DFT results

crystal, system, theory, remark, shortest Al–O bond [Å], Al-O bond length (max) [Å], distance from surface Al to the bonded N atom of the adsorbate [Å]
pristine α-Al2O3(0001), "surface Al atom (bonded to 3 O, and to N of the adsorbate; 0.3 Å above the adsorbate-free surface's top heavy atom; one of 2 alike) beside intact adsorbed Ta(NtBu)(NEt2)3, θ = 0.73 nm⁻²", r2SCAN+rVV10, "partly dissociated, with a bond stretched by over 18%", 1.72, 1.74, 1.90